Calculated properties

* Al3Sc(111) on top of HfGeO4(001): r²SCAN+rVV10 (remark: this method failed its lab check) ideal work of separation 1.49 J m-2, min(W_sep, 2γ_metal) 1.49 J m-2, Young contact angle θ_Y 90 °
* Ni3Se2(01-12) grown on SrZrN2(10-14): r²SCAN+rVV10 (remark: this method failed a lab check: work of separation) ideal work of separation 0.55 J m-2
* WNi4 contact to 3C-SiC(100): DFT (r2SCAN) specific interfacial energy 1.28 J m-2
* P63/mmc WB2(0001) on Pm-3n Nb3Sn(110): r²SCAN+rVV10 ideal work of separation 4.71 J m-2, minimum atom–atom distance between film and substrate 2.23 Å, contact potential difference Φ(WB2) − Φ(Nb3Sn) 2.68 eV
* monolayer ZrS3 on Ta2Se: r²SCAN+rVV10 unrelaxed work of separation W_sep 0.357 J m-2, interlayer distance 3.274 Å, work function Φ of the contact 3.772 eV, shift of the vacuum level caused by the 2D overlayer 0.996 eV
* BeTe(110) on an InGaAs2(112) [zincblende (110)] substrate: r²SCAN+rVV10 (remark: not checked against measurements) ΔE_v (BeTe relative to InGaAs2) -0.34 eV, ΔE_c (BeTe relative to InGaAs2) 1.45 eV
* Zn contact to InAlP2(001): r²SCAN with HSE06 band edges (remark: this method failed a lab check: a barrier's change between two contacts on one III–V crystal; this method failed a lab check: a barrier's change between two nitrides or other such compounds on Si or Ge) n-type Schottky barrier 1.16 eV, p-type Schottky barrier 1.07 eV
* ZnSiN2(010) grown on CdP2(100): r²SCAN+rVV10 ideal work of separation 1.25 J m-2, minimum atom–atom distance between film and substrate 2.26 Å, interface dipole (ID) 1.10 eV
* Fd-3m YNi2(110) on Pm-3m K3AuO(110): r²SCAN+rVV10 (remark: this method failed a lab check: work of separation) ideal work of separation 1.99 J m-2
* SiGe(110) on a Ge(110) substrate: r²SCAN+rVV10 with dielectric-dependent hybrid r²SCAN band edges (remark: not checked against measurements) ΔE_v (SiGe relative to Ge) -0.42 eV, ΔE_c (SiGe relative to Ge) -0.02 eV
* Ti3Pd5 on GaN(10-10): r²SCAN with HSE06 band edges (remark: this method failed its lab check) n-type Schottky barrier 0.65 eV, p-type Schottky barrier 2.51 eV
* Ag3Sn(001) on top of BaSb2O6(11-20): r²SCAN+rVV10 with HSE06 band edges (remark: this method failed a lab check: a barrier's change between two metals on one substrate) n-type Schottky barrier 1.77 eV, p-type Schottky barrier 3.09 eV
* NbY–Al2O3 interface: DFT (r2SCAN) (remark: a learned potential made the glass; this method failed a lab check: effective work function on HfO₂) effective gate work function φ_m,eff 3.343 eV
* Ge in place of Si at the interface of ZrSi2(010) on Si(001), 1.69×10¹⁴ per cm²: hybrid DFT (HSE06) (remark: an idealized interface; the same calculation in r2SCAN failed its lab check) ΔSBH for electrons (doped − undoped) -0.01 eV
* Dy(10-10) on top of Ba2OTe(001): r²SCAN+rVV10 with HSE06 band edges (remark: this method failed a lab check: a barrier's change between two metals on one substrate; 4f levels left out) n-type Schottky barrier -0.17 eV, p-type Schottky barrier 2.58 eV
* F-43m AlAs(110) on Pmmm KAuO2(010): r²SCAN+rVV10 with HSE06 band edges ΔE_v (AlAs relative to KAuO2) -0.71 eV, ΔE_c (AlAs relative to KAuO2) -1.63 eV